DFT (r2SCAN) gives samarium rhodium germanide (SmRh6Ge4) in P-6m2 an interband contribution to ε2 at 3 eV of 15 and an interband contribution to ε2 at 5 eV of 9.7.
DFT (r2SCAN) gives Mg4Pd3Ga intermetallic in P4/mmm an enthalpy of formation of -0.59 eV/atom.
r²SCAN+rVV10 gives strontium hafnium sulfide (Sr2Hf3S8) in C2/m a valence-band separation Ev1 − Ev2 of 0.00 eV.
r²SCAN+rVV10 shifted to the HSE06 gap gives C12H16Cl3N8Ru in C2/c a calculated optical absorption onset relative to Eg of 0.32 eV, an absorption threshold for vertical transitions at α = 10 μm⁻¹ of 4.29 eV, a direct absorption coefficient at 589 nm of 0.33 per μm and an ideal PCE at 0.5 μm absorber thickness (direct transitions only) of 4.9 %.
r²SCAN+rVV10 gives CH3O4PZn in R-3 an energy above the convex hull of 126 meV atom⁻¹, an atomization energy per atom of 4.46 eV/atom and a mass density of 3.13 g/cc.
DFT (r2SCAN) predicts that Sr2Zn3Sn intermetallic in Fmmm has an enthalpy of formation of -0.41 eV/atom.
DFT (r2SCAN) predicts that lanthanum iridium palladium germanide (La2IrPd3Ge4) in P4mm has a reflectance at a wavelength of 450 nm of 36 %, a reflectance at a wavelength of 550 nm of 40 %, a reflectance at a wavelength of 633 nm of 54 % and a reflectance at a wavelength of 650 nm of 55 %.
DFT (r2SCAN) predicts that Hf2Zr3Zn3 intermetallic in Immm has an enthalpy of formation of -0.20 eV/atom.